DFT results

[optB88-vdW//r2SCAN+rVV10] amorphous SiO2 with a methylated surface, used as a model of SiOCH, having 2.8 Si-CH3 and 1.4 OH per square nanometer, reaction PhCOOH → C7H5O2* + H* (by O-H scission, opening one of the surface's Si-O bonds; PhCOOH = benzoic acid), A = 1.45 nm² per cell (remark: r2SCAN+rVV10 missed its lab check on barriers; one patch of a glass that a learned potential made; the slab may have a lower form): activation energy Ea referenced to the adsorbed state = 1.71 eV, ΔE‡ relative to the separated reactants = 0.65 eV